{"compound": "orthorhombic In₂Al₂NP₃", "space_group": "Pmm2", "system": "+3% uniaxial strain along [010]", "method": "GGA-PBEsol", "lowest optical phonon at the zone centre (negative if imaginary) [cm⁻¹]": 68.66}
{"compound": "AgGaTe2", "space_group": "I-42d", "method": "PET-OMAD-S+D3(BJ) (machine-learned potential)", "formation energy [eV per atom]": -0.12, "experimental value": "formation enthalpy = -140.2 kJ/mol"}
{"compound": "Rh3In", "space_group": "Pm-3m", "method": "SG4", "volume [Å³ per atom]": 14.9}
{"compound": "Ni2Ge3O8", "space_group": "C2/m", "method": "r2SCAN+rVV10", "electron effective mass [electron masses]": 1.06}
{"compound": "Mg3Y3IrSi2", "space_group": "P-62m", "method": "PET-OMat-S (machine-learned potential)", "lowest optical phonon at the zone centre (negative if imaginary) [cm⁻¹]": 100.8}
{"compound": "orthorhombic BeHF", "space_group": "I2₁2₁2₁", "method": "r2SCAN+D3(BJ)", "lowest optical phonon at the zone centre (negative if imaginary) [cm⁻¹]": 140.0, "mean electronic relative permittivity": 2.123, "long-wavelength refractive index (mean over directions)": 1.457}
{"compound": "trigonal WVSe₃Te", "space_group": "P3m1", "system": "on the lattice of WMoSe3Te", "method": "HSE06+D3(BJ)", "density of states within about 0.4 eV of the Fermi level [states/eV per atom]": 0.109, "spin polarisation near the Fermi level [%]": -39.40, "largest spin moment on one atom [μB]": 1.224}
{"compound": "cubic Ba₂IrPdO₆", "space_group": "Fm3̄m", "method": "HSE", "remark": "not the ground state", "magnetic moment [μB per atom]": 0.50}